Within DFT-r2SCAN, Ge2IrLaPt (No. 129) is found to have an absorption cross section per particle volume (C_abs/V) for a small sphere immersed in water, 400 to 700 nm of 16 μm²/μm³ and an absorption cross section per particle volume (C_abs/V) for a small sphere immersed in water, 700 to 1350 nm of 6.0 μm²/μm³. Within DFT-r2SCAN, GaKO12P4 (No. 12) is found to have an energy separation between the two highest valence bands of 0.05 eV. Within r2SCAN+rVV10, Ag5Br4Cl2 (No. 12) is found to have a formation energy of -0.45 eV atom⁻¹. AgLa3Pt (No. 2) was studied in DFT-r2SCAN, where its plasma frequency equals 2.29 eV, its rms Fermi velocity ⟨v_F²⟩^(1/2) equals 2.60 ×10⁵ m/s, its ρ_0λ product equals 26.2 ×10⁻¹⁶ Ω m², its lowest plasma frequency ω_p equals 2.07 eV, its ω_p,max equals 2.42 eV and its ρ_0λ along the best axis equals 23.6 ×10⁻¹⁶ Ω m². Within DFT-r2SCAN, Ga2Mo5Ti (No. 115) is found to have a formation energy of -0.24 eV atom⁻¹. Cd(H2PO2)2 (cadmium hypophosphite) (No. 15) was studied in r2SCAN+rVV10, where its hole DOS effective mass equals 8.6 m0, its effective density of states for holes at T = 300 K equals 6.3e+20 cm^-3 and its energy separation between the two highest valence bands equals 0.00 eV. Within r2SCAN+rVV10, RbPbI3 (Pnma) is found to have a calculated band gap of 2.76 eV. Sr2Ni3N2 (Cmce) was studied in DFT-r2SCAN, where its total magnetic moment per atom equals 0.00 μB/atom. Ac3N5O2Ta2 (No. 139) was studied in r2SCAN+SOC, where its energy separation of the spin-split valence bands equals 0.00 meV, its α (VB spin splitting) equals 0.00 eV Å, its conduction-band spin splitting equals 0.00 meV and its k-linear conduction-band spin-splitting coefficient equals 0.00 eV Å. F8Rb2Xe (No. 44) was studied in DFT-r2SCAN, where its V/N equals 17.5 Å^3/atom. Within DFT-r2SCAN, Ba2RhN2 (I4/mmm) is found to have a nitrogen electric field gradient (V_zz) of -5.70 ×10²¹ V/m², a η of the EFG at N of 0.26, an absolute value of the nuclear quadrupole coupling constant of nitrogen of 2.82 MHz and a highest NQR transition frequency for N of 2.29 MHz. ordered MgBr0.5Cl1.5 (No. 166) was studied in r2SCAN+rVV10, where its V/N equals 23.4 Å^3/atom. Within DFT-r2SCAN, BiCu3Se3 (No. 148) is found to have an electron band mass of 0.30 m0. Within r2SCAN+rVV10, La2InSe (Cmcm) is found to have a L* value of 69, a CIE 1976 a* coordinate of 1, a color parameter b* of 9 and a C* of 9. As2CuLa (No. 129) was studied in DFT-r2SCAN, where its ρλ figure of merit along the worst transport axis equals 571 ×10⁻¹⁶ Ω m². O8P2PdSr (No. 147) was studied in DFT-r2SCAN, where its Pd 4d orbital occupancy per atom equals 7.8, its band center ε_4d − E_VBM of occupied Pd states equals -3.57 eV, its P 3p orbital occupancy per atom equals 1.1, its band center ε_3p − E_VBM of occupied P states equals -5.00 eV, its O 2p orbital occupancy per atom equals 5.0 and its band center ε_2p − E_VBM of occupied O states equals -2.88 eV. Within DFT-r2SCAN, Au3Ge2Sb2 (No. 12) is found to have an ε_2^inter(0.5 eV) of 74, an ε_2^inter(0.75 eV) of 59, an ε_2^inter(1 eV) of 41, an ε_2^inter(1.25 eV) of 34, an ε_2^inter(1.5 eV) of 30 and an ε_2^inter(2 eV) of 23. Cu6MoO8 (No. 200) was studied in r2SCAN+U, where its electron effective mass for density of states calculations equals 1.6 m0, its effective density of states for electrons at T = 300 K equals 4.9e+19 cm^-3, its E(next same-spin CB) − E(lowest CB) equals 0.49 eV, its effective mass (holes) equals 2.5 m0, its hole DOS effective mass equals 4.6 m0 and its effective density of states for holes at T = 300 K equals 2.5e+20 cm^-3. Within DFT-r2SCAN, AgAlY (No. 12) is found to have an ε_2^inter(0.5 eV) of 59, an ε_2^inter(0.75 eV) of 45, an ε_2^inter(1 eV) of 40, an ε_2^inter(1.25 eV) of 28, an ε_2^inter(1.5 eV) of 20 and an ε_2^inter(2 eV) of 12. Within DFT-r2SCAN, Bi2ClO4Pr (No. 123) is found to have an energy separation between the two highest valence bands of 0.29 eV. Within DFT-r2SCAN, ScPt5Ge (P4/mmm) is found to have a shortest Pt–Ge bond length of 2.52 Å and a shortest Sc–Pt bond length of 2.81 Å. BBaF2InO3 (No. 176) was studied in DFT-r2SCAN, where its electron effective mass for density of states calculations equals 0.52 m0, its effective density of states for electrons at T = 300 K equals 9.3e+18 cm^-3, its ΔE to next CB equals 0.86 eV, its effective mass (holes) equals 5.7 m0, its hole DOS effective mass equals 18 m0 and its effective density of states for holes at T = 300 K equals 1.9e+21 cm^-3. cubic rubidium hexafluorotitanate was studied in DFT-r2SCAN, where its bulk modulus equals 19 GPa. Nb12Sn3W (No. 47) was studied in DFT-r2SCAN, where its Fermi-level DOS projected onto Nb 4d orbitals (per eV per Nb atom) equals 0.94, its Fermi-level DOS projected onto W 5d orbitals (per eV per W atom) equals 0.34, its Fermi-level DOS projected onto Sn 5s orbitals (per eV per Sn atom) equals 0.025 and its Fermi-level DOS projected onto Sn 5p orbitals (per eV per Sn atom) equals 0.16.